* 2H-MoTe2 (P63/mmc), Mg on Mo's site: r2SCAN+rVV10 Bader charge of the Mg atom (defect charge +1) 1.62 e, Bader charge of the Mg atom (defect charge -2) 1.63 e